DFT results

Formula; Space group; System; Method; Remark; ¹⁷⁷Hf isotropic hyperfine parameter a_iso [MHz]; ¹⁷⁷Hf anisotropic hyperfine parameter b (A∥ = a + 2b) [MHz]
monoclinic hafnium(IV) oxide; P2_1/c, No. 14; N_i-N_i complex, charge +1, spin 1/2, about C1 symmetry, nucleus: Hf with 7 O at 2.05 to 2.36 Å and 1 N at 2.31 Å, 3.35 Å from the atom with the most spin; r2SCAN on HSE06 geometries; "this charge is never the stable one; the isotropic part lacks core polarization"; 10.6; 1.04